Calculated properties

Ge$_{5}$Si$_{7}$ [#6], substitutional antimony on the germanium site (SbGe) (site 1 of 5), 1/10 substitution by r2SCAN → substitution energy 1.1 eV
In2AlN3 [P63mc], Ge substituting for Al, 1 in 8 by HSE06 (remark: doubtful: it includes the strain energy of another functional's geometry) → substitution energy 3.3 eV
Hf$_{3}$Ru$_{4}$Ge [#47], substitutional arsenic on the germanium site (AsGe), 1/4 substitution by PET-OMat-S (machine-learned potential) → substitution energy 0.6 eV
chalcopyrite zinc germanium arsenide, substitutional selenium on the germanium site (SeGe), 1/8 substitution by SevenNet-l3i5 (machine-learned potential) → substitution energy 1.2 eV
Ga3Se2S [P3m1], Bi substituting for S (site 2 of 2), 1 in 6 by SevenNet-0+D3(BJ) (machine-learned potential) → substitution energy 1.8 eV
Hg$_{4}$STe$_{3}$ [#160], substitutional cadmium on the mercury site (CdHg) (site 4 of 4), 1/16 substitution by PBEsol → substitution energy -0.6 eV
Y$_{2}$RuIr$_{3}$Si$_{4}$ [#115], substitutional germanium on the silicon site (GeSi) (site 2 of 3), 1/16 substitution by PBEsol → substitution energy 0.7 eV
Hf$_{2}$V$_{2}$C$_{3}$ [#12], substitutional zirconium on the hafnium site (Zr$_\text{Hf}$), 1/10 substitution by AM05 (remark: doubtful: it includes the strain energy of another functional's geometry) → substitution energy 0.2 eV
LiNbO3 [Pm], F substituting for O (2-fold site), 1 in 18 by r2SCAN → substitution energy -0.6 eV
Pt4AgTe8 [I-4m2], Cl substituting for Te (4-fold site), 1 in 16 by PBEsol → substitution energy 0.1 eV
V$_{8}$Rh [#139], substitutional hafnium on the vanadium site (Hf$_\text{V}$) (next to 8 V), 1/24 substitution by HSE06 → substitution energy 1.0 eV
chalcopyrite silver gallium telluride, substitutional selenium on the gallium site (SeGa), 1/8 substitution by r2SCAN (remark: doubtful: it includes the strain energy of another functional's geometry) → substitution energy 2.6 eV
Ba2LaCu3O7 [P4mm], C substituting for O (site 3 of 4), 1 in 28 by SevenNet-l3i5 (machine-learned potential) → substitution energy 5.5 eV
Sr$_{2}$AuZn$_{3}$ [#69], substitutional cadmium on the zinc site (CdZn) (site 2 of 2), 1/18 substitution by BEEF-vdW (remark: doubtful: it includes the strain energy of another functional's geometry) → substitution energy 0.1 eV
HfZrCS [#187], substitutional nitrogen on the carbon site (NC), 1/8 substitution by r2SCAN → substitution energy -1.0 eV
rocksalt hafnium monocarbide [#225], substitutional nickel on the hafnium site (NiHf), 1/16 substitution by MS-PBEl (remark: doubtful: it includes the strain energy of another functional's geometry) → substitution energy 5.8 eV